Y6BiP2Te3 [P-1] was studied in r2SCAN+SOC, where its N(E) within ~0.4 eV of E_F equals 0.324 states/eV per atom.
Within HSE06, Y2Pd5Si2 [P4/mmm] is found to have a N(E) within ~0.4 eV of E_F of 0.267 states/eV per atom.
Carbon incorporated on the nitrogen sublattice (next to 3 Ga and 1 In) in InGa3N3As [Cm] (on 1 of 12 sublattice sites) was studied in r²SCAN, where its N(E) within ~0.4 eV of E_F equals 0.093 states/eV per atom.
Within PBEsol, InAl5N3As3 [Cm] is found to have a N(E) within ~0.4 eV of E_F of 0.073 states/eV per atom.
The neutral magnesium vacancy in magnesium rhodium silicide MgRh2Si [Cmcm] (24 atoms per supercell) was studied in r2SCAN+SOC, where its N(E) within ~0.4 eV of E_F equals 0.532 states/eV per atom.
Pt substituting for Co in Heusler FeCo2Ge [Fm-3m] (1 in 16) was studied in SOGGA, where its N(E) within ~0.4 eV of E_F equals 1.135 states/eV per atom, its total spin magnetic moment of the cell equals 42.22 μ_B and its maximum site-projected spin moment equals 2.756 μ_B.
Within HSEsol, antimony incorporated on the silicon sublattice in Y3Ag3Si2Ge [P31m] (on 1 of 6 sublattice sites) is found to have a N(E) within ~0.4 eV of E_F of 0.156 states/eV per atom.
the lanthanum platinum silver silicide La2Pt3AgSi4 [P-4m2] was studied in r²SCAN, where its N(E) within ~0.4 eV of E_F equals 0.406 states/eV per atom.